First-principles data

| compound | space group | system | method | remark | electron effective mass m* [m0] | lab value |
|---|---|---|---|---|---|---|
| InAlSn2O6 | R3 | +0.5% biaxial strain in the (0001) plane | PBEsol | - | 1.29 | - |
| rock-salt LiCl | Fm-3m | +1.6% biaxial strain in the (110) plane | rSCAN | - | 0.47 | - |
| YSc2In2N5 | Imm2 | biaxially strained by -2% in the (001) plane | optB88-vdW | - | 0.28 | - |
| β-Mg3As2 | P-3m1 | +2% biaxial strain in the (10-10) plane | revTPSS | doubtful | 0.25 | - |
| wurtzite CdTe | P63mc | - | PW91 | - | 0.05 | CdTe (F-43m): electron mass 0.11 m_e (298 K) |
| BaSrHf2O6 | P4/mmm | under uniaxial strain of +1% in the [110] direction | PBE | - | 0.49 | - |
| ScGe2SbTe5 | P3m1 | - | PBE | doubtful | 0.23 | - |
| Cs4PbSnSe6 | Cm | - | PBE | - | 0.66 | - |
| ordered W0.75Mo0.25O3 | I4mm | biaxially strained by -2% in the (001) plane | PW91 | doubtful: the gap is so narrow that the bands may be inverted | 0.23 | - |
| KH3F4 | R-3c | +4.5% [1-100] uniaxial strain, lateral dimensions fixed | PBE | - | 0.62 | - |
| NaBiF2Cl2 | P4mm | - | PBE | - | 0.40 | - |
| BaSr2Hf3O9 | P-3m1 | on the lattice of BaSr2Ti3O9 | mBJ | - | 0.49 | - |
| ordered GeS0.25Se1.75 | C2 | biaxially strained by +1.5% in the (010) plane | PBE+D3(BJ) | doubtful: it relaxed to a cell whose proportions differ from the given one's by over 8% | 0.51 | - |
| CaTiO3 | R-3 | - | PBEsol | doubtful | 2.65 | - |
| ordered Ge0.25Si0.75O2 | C2/m | under uniaxial strain of +2% in the [001] direction | r2SCAN | - | 0.44 | - |
| NaHSO4 | P21/c | - | PBE | - | 0.56 | - |